Simulation summary

Compound, Symmetry, Theory, Number of electrons in occupied 5d states per Hf atom, Normalized first moment of the occupied Hf 5d projected density of states about EF [eV], Number of electrons in occupied 4d states per Zr atom, Normalized first moment of the occupied Zr 4d projected density of states about EF [eV], Number of electrons in occupied 3d states per Cu atom, Normalized first moment of the occupied Cu 3d projected density of states about EF [eV]
Cu3ZrHf, Cmcm, r2SCAN, 3.2, -2.19, 3.3, -2.17, 9.7, -3.48